Simulation summary

PbYbF7 (P21, #4) / r²SCAN / V_zz at the Pb nucleus -6.06 ×10²¹ V/m² / lead electric field gradient (EFG) asymmetry parameter 0.77
CsTl2GaF6 (R-3m, #166) / r²SCAN / V_zz at the Ga nucleus 1.18 ×10²¹ V/m² / gallium electric field gradient (EFG) asymmetry parameter 0.00 / Ga quadrupolar coupling constant C_Q (absolute value) 4.89 MHz / max. NQR freq. (Ga) 2.45 MHz / V_zz at the F nucleus 7.26 ×10²¹ V/m² / fluorine electric field gradient (EFG) asymmetry parameter 0.08
RhPSe (P213, #198) / r²SCAN / V_zz at the Rh nucleus -4.51 ×10²¹ V/m² / rhodium electric field gradient (EFG) asymmetry parameter 0.00 / V_zz at the P nucleus 9.36 ×10²¹ V/m² / phosphorus electric field gradient (EFG) asymmetry parameter 0.00 / V_zz at the Se nucleus 16.7 ×10²¹ V/m² / selenium electric field gradient (EFG) asymmetry parameter 0.00
ZnNiFeF6 (P42nm, #102) / r2SCAN+U / V_zz at the Zn nucleus 2.47 ×10²¹ V/m² / zinc electric field gradient (EFG) asymmetry parameter 0.48 / Zn quadrupolar coupling constant C_Q (absolute value) 7.28 MHz / max. NQR freq. (Zn) 2.10 MHz / V_zz at the Ni nucleus -2.16 ×10²¹ V/m² / nickel electric field gradient (EFG) asymmetry parameter 0.06
NiMnVS4 (Imma, #74) / r²SCAN / V_zz at the Ni nucleus 0.60 ×10²¹ V/m² / nickel electric field gradient (EFG) asymmetry parameter 0.08 / Ni quadrupolar coupling constant C_Q (absolute value) 2.37 MHz / max. NQR freq. (Ni) 1.18 MHz / V_zz at the Mn nucleus 0.95 ×10²¹ V/m² / manganese electric field gradient (EFG) asymmetry parameter 0.34
C20H12ClO2PS (P-1) / r2SCAN+rVV10 / V_zz at the P nucleus -13.3 ×10²¹ V/m² / phosphorus electric field gradient (EFG) asymmetry parameter 0.04 / V_zz at the S nucleus -22.7 ×10²¹ V/m² / sulfur electric field gradient (EFG) asymmetry parameter 0.75 / S quadrupolar coupling constant C_Q (absolute value) 38.0 MHz / max. NQR freq. (S) 20.7 MHz
RhIrGe2 (P21/m, #11) / r²SCAN / V_zz at the Rh nucleus 7.28 ×10²¹ V/m² / rhodium electric field gradient (EFG) asymmetry parameter 0.59
EuSc2Se4 (Pnma, #62) / r²SCAN / V_zz at the Eu nucleus 1.08 ×10²¹ V/m² / europium electric field gradient (EFG) asymmetry parameter 0.54 / Eu quadrupolar coupling constant C_Q (absolute value) 23.7 MHz / max. NQR freq. (Eu) 6.75 MHz
Y2Ta2C3 (C2/m, #12) / r²SCAN / V_zz at the Y nucleus -6.63 ×10²¹ V/m² / yttrium electric field gradient (EFG) asymmetry parameter 0.59 / V_zz at the Ta nucleus -22.8 ×10²¹ V/m² / tantalum electric field gradient (EFG) asymmetry parameter 0.69 / Ta quadrupolar coupling constant C_Q (absolute value) 1745 MHz / max. NQR freq. (Ta) 355 MHz
Y4ScAg3 (Pmmm, #47) / r²SCAN / V_zz at the Sc nucleus -3.35 ×10²¹ V/m² / scandium electric field gradient (EFG) asymmetry parameter 0.96 / Sc quadrupolar coupling constant C_Q (absolute value) 17.8 MHz / max. NQR freq. (Sc) 3.44 MHz
Na2Be2Si3O9 (Pnma, #62) / r²SCAN / V_zz at the Na nucleus 0.72 ×10²¹ V/m² / sodium electric field gradient (EFG) asymmetry parameter 0.36 / Na quadrupolar coupling constant C_Q (absolute value) 1.80 MHz / max. NQR freq. (Na) 0.920 MHz / V_zz at the Be nucleus 0.33 ×10²¹ V/m² / beryllium electric field gradient (EFG) asymmetry parameter 0.77
Tl3Y3TiS8 (R-3m, #166) / r2SCAN+rVV10 / V_zz at the Tl nucleus -9.93 ×10²¹ V/m² / thallium electric field gradient (EFG) asymmetry parameter 0.18 / V_zz at the Y nucleus 3.38 ×10²¹ V/m² / yttrium electric field gradient (EFG) asymmetry parameter 0.26 / V_zz at the Ti nucleus -0.40 ×10²¹ V/m² / titanium electric field gradient (EFG) asymmetry parameter 0.00